DFT results

DFT-PBEsol predicts that rutile HfO2 (P = 9 GPa) has an enthalpy relative to the fluorite structure of 89.13 meV/atom.
Buckingham (force field) predicts that TiO2 [P42/nmc] (P = 6 GPa) has an enthalpy relative to the fluorite structure of -18.21 meV/atom.